Q: What does DFT (PBE) give for Ba2ZrTiO6 [Fm-3m] (at 7.5 GPa)?
A: The ε(0) is 77.

Task: estimate the DFT (PBEsol) result for Mn6GaSn [P-6m2, no. 187] (ferromagnetic configuration) (remark: doubtful).
Answer: average DOS within approximately ±0.2 eV of the Fermi level 1.420 states/eV per atom and electron spin polarization in an energy window around EF 44.77 %

Task: estimate the DFT (PBEsol) result for ordered ZnS0.5Se0.5 [R3m, no. 160] (+0.8% strain applied along the [0001] axis).
Answer: strain-induced change in total energy 0.396 meV atom⁻¹ and uniaxial stress σ (positive in tension) 0.860 GPa

Q: What does AM05 give for titanium aluminide [P-6m2, no. 187] (pressurized to 8 GPa)?
A: The lowest ω_opt(Γ) (< 0 if imaginary) is 195.3 1/cm.

Task: estimate the PET-OMat-S (machine-learned potential) result for Li2TaNbO6 [R3] (-2.25% biaxial strain in the (11-20) plane).
Answer: strain-induced change in total energy 9.247 meV atom⁻¹ and average in-plane stress (tensile positive) -6.211 GPa

Task: estimate the PBE+D3(BJ) result for BiAsN2F2 [C2/c].
Answer: minimum first-shell distance around As 1.731 angstrom and maximum first-shell bond length around arsenic 1.801 angstrom

Q: What does rev-vdW-DF2 give for GeGa2Te4 [R-3m, no. 166] (ε_biax = +2.4% in the (0001) plane)?
A: The average DOS within approximately ±0.2 eV of the Fermi level is 0.460 states/eV per atom and the average in-plane stress (tensile positive) is 1.215 GPa.

Q: What does HSE06@PBE give for InGaAl2O6 [R3, no. 146] (-3% strain applied along the [11-20] axis)?
A: The calculated direct band gap is 4.538 eV.

Q: What does PBE+D3(BJ) give for NbPtS4 [C2/m, no. 12] (pressurized to 1.5 GPa)?
A: The a-axis lattice constant is 12.17 angstrom, the unit cell dimension b is 3.462 angstrom, the lattice parameter c is 5.920 angstrom, the calculated density is 6.332 g/cc, the mean nearest-neighbour distance is 2.421 angstrom and the minimum first-shell distance around Nb is 2.446 angstrom.

Q: What does DFT (PBEsol) give for KRbFBr [Pmmm, no. 47]?
A: The a-axis lattice constant is 3.796 angstrom, the unit cell dimension b is 4.930 angstrom, the lattice parameter c is 5.674 angstrom, the calculated density is 3.495 g/cc, the mean nearest-neighbour distance is 3.111 angstrom and the minimum first-shell distance around K is 3.111 angstrom.

Q: What does DFT (PBE) give for CSi7 [Pm, no. 6] (-3% strain applied along the [100] axis)?
A: The average DOS within approximately ±0.2 eV of the Fermi level is 0.085 states/eV per atom, the strain-induced change in total energy is 12.23 meV atom⁻¹ and the uniaxial stress σ (positive in tension) is -7.339 GPa.

Q: What does DFT (PBEsol) give for CoCuAl5 [Cm, no. 8] ((010) plane strained biaxially by +1%, remaining dimensions unchanged)?
A: The mean nearest-neighbour distance is 2.542 angstrom, the minimum first-shell distance around Al is 2.473 angstrom and the maximum first-shell bond length around aluminum is 3.113 angstrom.